N_O in a-InGaZnO₄, at an O site originally bonded to In at 2.05 Å, In at 2.06 Å, In at 2.12 Å, Fermi level at the conduction band minimum, against ½N2 and ½O2
functional: HSE06 (relaxed in HSE06)
remark: a learned potential made the glass; not checked against measurements, and a related check on crystals missed; one site in one model
formation energy in charge state 0: 4.63 eV
formation energy in charge state -1: 3.99 eV

hydroxylated wurtzite ZnO(0001), with 5.6 bridging OH per nm², reaction O-H* + In(NMe2)3 → O-In(NMe2)2* + HNMe2 (first ligand exchange), 1.08 nm² cell
functional: rev-vdW-DF2//r2SCAN+rVV10
remark: r2SCAN+rVV10 missed its lab check on barriers; the polar slab has an unscreened field
Ea from the adsorbed state: 0.34 eV
transition-state energy relative to the separated reactants: -2.23 eV
activation energy of the reverse reaction starting from the adsorbed products: 0.41 eV
overall reaction barrier, maximum energy rise from any state to a subsequent state, including product desorption: 0.53 eV

H₃PO₄-induced Ge-Ge bond breaking in GeH₂(GeH₃)-GeH₃ (a germanium cluster model) in water, 3 further explicit waters, etchant at 1 mol/L, an alternative to the lowest path found, direct path with no adduct
functional: LC-ωPBE-D3(BJ)/SMD//B3LYP-D4
remark: this method missed its lab check; ωB97M-V's barriers for Ge and SiGe are far above those from measured etch rates
ΔG‡ at 25 °C (maximum rise in G from the reactants or any prior minimum): 179.3 kJ mol⁻¹

Si(111):H with one H per top Si, etch step (*Si)SiCl3 + HCl(g) → *SiH + SiCl4(g) (HCl breaking the last Si-Si back bond), 1.15 nm² cell
functional: r2SCAN+rVV10
remark: this method missed its lab check on barriers
Ea from the adsorbed state: 2.11 eV
transition-state energy relative to the separated reactants: 1.92 eV
Ea,rev (from the adsorbed products): 2.62 eV
overall activation energy with desorption included, taken as the largest climb from any state to a later one: 2.11 eV

gas-phase dissociative electron attachment e⁻ + IrCp(OH2) → IrCp⁻ + H2O
functional: PBE0-D3(BJ)//ωB97X-D3(BJ)
remark: not checked against measurements; a ground state's spin is unsure
thermochemical threshold at 0 K: -0.22 eV

the reaction BN* → B* + N* on Mo(321)
functional: rev-vdW-DF2
remark: this method missed its lab check
ETS − EIS, with the adsorbed reactant as initial state: 1.52 eV

Ga₂O₃ in the amorphous state, O atom (bonded to 3 Ga; 2.80 Å from the defect) at interstitial H (charge +1; as a hydroxyl; nearest metals Ga at 2.5 Å, Ga at 2.7 Å, Ga at 2.8 Å, Ga at 2.8 Å and Ga at 2.8 Å)
functional: LAK on r2SCAN geometries
remark: such values missed their lab check; a learned potential made the glass
nuclear quadrupole coupling constant C_Q of ¹⁷O: 5.30 MHz

clean W(110) surface, O atom (in C5MoO5; bonded to C, and to W of the surface) of the adsorbed product of the step Mo(CO)6 → Mo(CO)5* + CO*, coverage 0.88 per nm²
functional: r2SCAN ΔSCF on r2SCAN+rVV10 geometries
remark: not checked against measurements; the product may have lower forms
O 1s XPS chemical shift (work function of the adsorbate-free surface added) from O bound to C in gas-phase molybdenum hexacarbonyl: -4.18 eV
initial-state part of the O 1s shift (relative to O bonded to C in gaseous hexacarbonylmolybdenum, after adding the adsorbate-free surface's work function): -1.11 eV
final-state (screening) part of the O 1s shift (relative to O bonded to C in gaseous hexacarbonylmolybdenum, after adding the adsorbate-free surface's work function): -3.07 eV

beryllium interstitial in amorphous WN, relaxed from the largest voids, mean over sites
functional: r2SCAN
remark: not checked against measurements; a learned potential made the glass; the glass settled further at some sites
solution energy relative to bulk Be: -0.79 eV

pyrrole adsorbed on bare Co(0001), coverage 1.19 per nm², intact
functional: r2SCAN+rVV10
deformation energy of the surface: 0.18 eV
adsorbate strain energy (distortion/interaction analysis): 1.41 eV
adsorbate-slab interaction energy, excluding deformation energies: -3.01 eV
E_ads,nl (nonlocal dispersion part of the adsorption energy): -0.58 eV

an isolated pair of neutral Mo and W atoms, lowest electronic state found, relative to the separate atoms
functional: scalar-relativistic CCSD(T)
remark: not checked against measurements; lacks spin-orbit coupling, which matters here; less sure, as one determinant describes the pair poorly
E_int at R = 1.2 Å: 73.94 eV
E_int at R = 1.3 Å: 41.54 eV
E_int at R = 1.4 Å: 21.63 eV
E_int at R = 1.5 Å: 9.618 eV
E_int at R = 2 Å: -3.876 eV

the gas-phase dissociative electron attachment e⁻ + WCl4 → WCl3⁻ + Cl
functional: B2GP-PLYP-D3(BJ)//ωB97X-D3(BJ)
remark: not checked against measurements
thermochemical threshold at 0 K: 2.17 eV

intermediate in the aqueous oxidation of the Si-H bond of Si(OSiH3)3-H (a cluster model of silicon's native oxide) by H2O2 with H3O⁺, 3 further explicit waters, etchant at 1 mol/L, its parts already together, multistep oxidation; at this point: adduct
functional: B3LYP-D4/C-PCM
Si–H(leaving group) distance: 1.469 Å

H₂S on the clean TiO₂-terminated tetragonal SrTiO₃(001) surface, coverage 0.83 per nm², intact
functional: r2SCAN+rVV10
remark: the real surface's reconstruction is left out
net Bader charge of the adsorbate: 0.08 e
vacuum energy level shift on adsorption: -0.33 eV

body-centered tetragonal indium
functional: PBEsol + Boltzmann transport
electron mean free path λ along a at 295 K, from the ρλ product and the phonon-limited resistivity: 10.6 nm
c-axis electron mean free path at 295 K, ρλ/ρph: 9.90 nm
λe along a (current-weighted, T = 295 K): 10.9 nm
current-weighted average electronic mean free path in the c direction at 295 K: 10.5 nm

gaseous MoO(NMe2), name: (dimethylamido)oxomolybdenum
functional: PBE0-D3(BJ)//ωB97X-D3(BJ)
remark: the doublet is spin-contaminated, so the true gap may differ much
relative electronic energy of the doublet state (quartet = 0): 0.58 eV